Computed values

Compound & Space group & System & Method & Calculated VBM–CBM gap [eV] \\
\hline
Ba₃MoO₆ & C2/m & (001)-plane biaxial strain: -0.75% & HSE06 & 3.4 \\
Rh₂TaZn & I4/mmm & - & HSE06 & 0.0 \\